Simulation summary

| Compound | Space group | Case | experiment | Method | Remark | Result |
|---|---|---|---|---|---|---|
| Sc3C2F | P-3m1 | - | - | WC | doubtful | hole mass (harmonic mean over directions) 0.846 m_e |
| AgZn3 | P-6m2 | - | - | PBE | - | volume 15.6 Å³ per atom |
| LiLaBi2 | P4/nmm | under uniaxial strain of +1.5% in the [110] direction | - | r2SCAN | doubtful | density of states within about 0.2 eV of the Fermi level 0.251 states/eV per atom; energy relative to the unstrained cell 1.931 meV/atom |
| NbWSi4 | Amm2 | - | - | PBEsol | - | volume 14.1 Å³ per atom |
| Ge2SbGaTe5 | P3m1 | - | - | LDA | - | density of states within about 0.2 eV of the Fermi level 0.297 states/eV per atom |
| defect chalcopyrite zinc aluminum selenide | - | under uniaxial strain of -3% in the [001] direction, other dimensions fixed | unstrained ZnAl2Se4 (I-4): band gap = 3.5 eV (single crystal, 298 K) | HSE06@PBE | - | theoretical smallest direct gap 3.095 eV |
| TiTaNb2Ru4 | Amm2 | - | - | MACE-MPA-0 (machine-learned potential) | - | bulk modulus 216 GPa |
| 4H-germanium | - | +3% biaxial strain parallel to (10-10), zero out-of-plane strain | unstrained Ge (diamond type, Fd-3m): highest zone-centre phonon = 301 cm⁻¹ (Raman scattering) | PET-MAD-S 1.6 (machine-learned potential) | without LO-TO splitting | highest zone-center phonon frequency 272 cm⁻¹ |
| ZrAg5Sn2 | Pmm2 | biaxial ε∥ = +2%, (100) plane | - | PBEsol | - | volume 19.2 Å³ per atom |
| orthorhombic magnesium germanium nitride | - | - | - | PET-OMat-S (machine-learned potential) | - | volume 12.1 Å³ per atom |
| Li2InSn | Fm-3m | at 4 GPa | - | PBEsol | - | density of states within about 0.2 eV of the Fermi level 0.257 states/eV per atom |
| CuSb4 | Ccce | - | - | MACE-MPA-0 (machine-learned potential) | - | volume 25.5 Å³ per atom |